hybrid DFT (HSE06) run on Pd₂Ni in I4/mmm finished: calculated VBM–CBM gap = 0.00 eV
hybrid DFT (HSE06) run on Mg₆In₈Ga in R3̄, (0001) surface plane, 12.2 Å film finished: calculated VBM–CBM gap = 0.00 eV
DFT (r2SCAN) run on BaAuGa₂ in Cmcm finished: calculated VBM–CBM gap = 0.00 eV
DFT (r2SCAN) run on Mg₃HfNi₄ in P4/mmm finished: calculated VBM–CBM gap = 0.00 eV
HISS run on ScZr₂Zn₆, (101̄0)-oriented film, about 13 Å thick ({11-20} on the underlying hexagonal axes), with Mg for the outermost Zn finished: calculated VBM–CBM gap = 0.00 eV
DFT (PBEsol) run on TlCdCrCl₆ in P312 finished: calculated VBM–CBM gap = 1.58 eV
r²SCAN+rVV10 run on Fe₂SiGe in P2₁ finished: calculated VBM–CBM gap = 0.00 eV
HSE06+D3(BJ) run on In₂S₃ in Pbam finished: calculated VBM–CBM gap = 2.13 eV; vs observed: In2S3 (β, I41/amd): band gap 2.0 eV
hybrid DFT (HSE06) run on Pd6Al5 in Immm, (001) surface, 19.3 Å film finished: calculated VBM–CBM gap = 0.00 eV
DFT (PBEsol) run on NaAlPH in Cmc2₁ finished: calculated VBM–CBM gap = 2.17 eV
hybrid DFT (HSE06) run on Cu₂CdGeS₃Te in Cm, (010) surface plane, 15.8 Å film finished: calculated VBM–CBM gap = 1.89 eV
HSE03 run on Y₃Cu₂In₃ in P6̄2m finished: calculated VBM–CBM gap = 0.00 eV